DFT results

ZrPd2Si2 [Cmc2_1, no. 36], Pd_Si⁰ center (5-fold site), 30-site supercell
functional: HSE06
density of states within about 0.4 eV of the Fermi level: 0.356 states/eV per atom

Mg3Y3PdGa2 [P31m, no. 157]
functional: r²SCAN+D3(BJ)-ATM
density of states within about 0.4 eV of the Fermi level: 0.667 states/eV per atom

TiAu2Sn [P4/mmm, no. 123], V_Ti⁰ center, 32-site supercell
functional: PBEsol
density of states within about 0.4 eV of the Fermi level: 0.683 states/eV per atom

Ca2AgGa3Ge4 [C222, no. 21]
functional: LDA
density of states within about 0.4 eV of the Fermi level: 0.321 states/eV per atom

LaScAl2 [Fm-3m], neutral Sc-on-Al antisite, 32-atom cell
functional: r²SCAN+SOC
density of states within about 0.4 eV of the Fermi level: 0.558 states/eV per atom

Fe3Co4Ni5 [P2/m, no. 10]
functional: PBEsol
density of states within about 0.4 eV of the Fermi level: 0.892 states/eV per atom
spin polarisation near the Fermi level: -42.11 %
largest spin moment on one atom: 2.723 μB

BaInBi4 [F-43m, no. 216], Mg_In center, substituted fraction x = 1/4
functional: rev-vdW-DF2
remark: doubtful
density of states within about 0.4 eV of the Fermi level: 0.581 states/eV per atom

Ti8Al2C3N3 [P3m1, no. 156], Nb_Ti center (site 4 of 8), 12.5% Nb-doped
functional: r2SCAN
density of states within about 0.4 eV of the Fermi level: 0.355 states/eV per atom

CaAu2GaGe [P4/nmm, no. 129], Au_Ca⁰ center, 30-site supercell
functional: PBEsol
density of states within about 0.4 eV of the Fermi level: 0.407 states/eV per atom

NbAu5 [P2/m, no. 10]
functional: HISS
density of states within about 0.4 eV of the Fermi level: 0.494 states/eV per atom

Mg2ZrRh4Ge [P4/mmm, no. 123], Hf_Zr center, substituted fraction x = 1/4
functional: MS1
density of states within about 0.4 eV of the Fermi level: 0.270 states/eV per atom

ScHfCo2 [P4/mmm], neutral Hf vacancy, 32-atom cell
functional: PBEsol
density of states within about 0.4 eV of the Fermi level: 0.624 states/eV per atom
spin polarisation near the Fermi level: 13.98 %
net spin moment of the cell: 5.117 μB
largest spin moment on one atom: 0.532 μB

HfZr2NbZn8 [Cm, no. 8], V_Zr⁰ center (next to 1 Nb, 12 Zn and 3 Zr), 36-site supercell
functional: HSE06
density of states within about 0.4 eV of the Fermi level: 0.617 states/eV per atom

B2 PdCu [Pm-3m], Na substituting for Cu, 1 in 16
functional: r²SCAN+SOC
remark: doubtful: the average over energy may be far from the value at the Fermi level itself, and can even change the other way
density of states within about 0.4 eV of the Fermi level: 0.889 states/eV per atom

Pt5Ag6 [Cm, no. 8], Au_Pt center (next to 8 Ag and 4 Pt), substituted fraction x = 1/15
functional: HSE12s
density of states within about 0.4 eV of the Fermi level: 0.339 states/eV per atom

TaNbCAs [P6_3mc, no. 186], Ti_Ta center, substituted fraction x = 1/8
functional: HSE12
density of states within about 0.4 eV of the Fermi level: 0.243 states/eV per atom